| Compound | Space group | System | Method | Remark | Result | experiment |
|---|---|---|---|---|---|---|
| NaCl-type CsBr | - | neutral O interstitial (O_i), 32-atom cell | PBE0 | - | calculated width of the largest electronic gap close to EF 5.229 eV; calculated energy gap between occupied and unoccupied states 5.229 eV | undoped CsBr (CsCl type, Pm-3m): band gap 7.3 eV (mostly low-temperature values) |
| SnSi2Ge3 | P3m1 | neutral Si-on-Ge antisite (site 4 of 6), 48-atom cell | B3LYP | - | calculated width of the largest electronic gap close to EF 0.290 eV; calculated energy gap between occupied and unoccupied states 0.290 eV | - |
| SiC | I-4m2 | N substituting for C, under +1% of biaxial strain in the (001) plane, 1 in 27 | vdW-DF-cx | - | calculated width of the largest electronic gap close to EF 1.106 eV; calculated energy gap between occupied and unoccupied states 0.000 eV | undoped SiC (4H, P63mc): band gap 3.3 eV |
| Ga2Al3As4Sb | Cm, no. 8 | - | GGA-PBEsol | - | calculated width of the largest electronic gap close to EF 0.216 eV; calculated energy gap between occupied and unoccupied states 0.216 eV | - |
| Cs2Hg3S4 | Ibam, no. 72 | substitutional Ba impurity at the Cs site (Ba_Cs), 25% Ba | TPSS | - | calculated width of the largest electronic gap close to EF 1.576 eV; calculated energy gap between occupied and unoccupied states 0.000 eV | undoped Cs2Hg3S4 (Ibam): band gap 2.81 eV (direct) |
| β-BeO | - | - | HSE | - | calculated width of the largest electronic gap close to EF 9.096 eV; calculated energy gap between occupied and unoccupied states 9.096 eV | BeO (P63mc): band gap 10.59 eV (ground-state structure, not zinc-blende; at Γ) |
| InGa3TeSe3 | P1 | - | HSE06@PBE | - | calculated width of the largest electronic gap close to EF 1.039 eV; calculated energy gap between occupied and unoccupied states 1.039 eV | - |
| MoTe2 | - | substitutional As impurity at the Te site (As_Te) in a sheet, 12.5% As | HSE | doubtful | calculated width of the largest electronic gap close to EF 0.588 eV; net magnetic moment of the simulation cell (spin only) 1 Bohr magnetons | - |
| Hf2SnGeO8 | Immm, no. 71 | - | mBJ | - | calculated width of the largest electronic gap close to EF 3.879 eV; calculated energy gap between occupied and unoccupied states 3.879 eV | - |
| Ba2F2BrCl | P4mm | Se substituting for Cl, 1 in 4 | GGA-PBE | - | calculated width of the largest electronic gap close to EF 3.566 eV; calculated energy gap between occupied and unoccupied states 0.309 eV | - |
| Sb2STe2 | R3m | Se substituting for S, 1 in 7 | HSE06@PBE | - | calculated width of the largest electronic gap close to EF 0.876 eV; calculated energy gap between occupied and unoccupied states 0.876 eV | - |
| thenardite (Na2SO4) | Fddd | - | PBE0 | - | calculated width of the largest electronic gap close to EF 7.873 eV; calculated energy gap between occupied and unoccupied states 7.873 eV | - |